First-principles data

Task: estimate the r2SCAN ΔSCF on r2SCAN+rVV10 geometries result for a C atom (in C12H30HfN3; bonded to 3 H and C; one of 6 alike) of the adsorbed product of the step O-H* + Hf(NEt2)4 → O-Hf(NEt2)3* + HNEt2 on (101) face of alpha-cristobalite SiO2 carrying 4.9 hydroxyls per square nanometre as single silanols (surface coverage 0.61 nm⁻²) (remark: not checked against measurements; the product may have lower forms).
Answer: core-level C 1s binding-energy shift (relative to C bonded to 3 H and C in gaseous Hf(NEt2)4) -0.17 eV

Q: What does HSE06 ΔSCF on r2SCAN+rVV10 geometries give for a C atom (bonded to 2 C and F; one of 2 alike) of intact adsorbed hexafluorobutadiene on fluorinated m-HfO2(-111) at a coverage of 18.3 F atoms nm⁻² (surface coverage 0.76 nm⁻²) (remark: not checked against measurements; the surface is metastable, as it has a lower form)?
A: The core-level shift of C 1s relative to C bonded to 2 C and F in gaseous C4F6 is -0.56 eV.